Simulation summary

According to r2SCAN meta-GGA, HfIr₄Zn₂Sn (P4/mmm) has a wavelength (dip in reflectance) of 510 nm and a reflectance (dip in reflectance) of 47 %.

According to r2SCAN meta-GGA, Zn5Ga (Amm2) has a wavelength (dip in reflectance) of 700 nm and a reflectance (dip in reflectance) of 72 %.